DFT results

formula; space group; system; method; density of states within about 0.2 eV of the Fermi level [states/eV per atom]
InMg2SnSr; I4mm; (100)-oriented surface, 11.7 Å film; BEEF-vdW; 0.336